| crystal | case | functional | remark | result |
|---|---|---|---|---|
| W(110) with adsorbed CF2 and no other surface species or termination layer | intact molecule, surface coverage 0.88 nm^-2 | rev-vdW-DF2 | at best metastable, as a reacted form is lower in r2SCAN+rVV10 | shortest C-W bond length between adsorbate and surface 2.05 Å |
| F on O's site in amorphous In-Zn oxide (In:Zn = 1:2) | mean over 3 sites with 2 In + 1 Zn around the defect's anion, Fermi level at the conduction band minimum, against ½F2 and ½O2 | HSE06 | a learned potential made the glass; not checked against measurements; the sites that gave a value needn't be typical; some sites trap no further electrons; some of its traps are shallow in r2SCAN, and may ionise in a larger cell | energy required to form the defect in charge state -1 0.97 eV |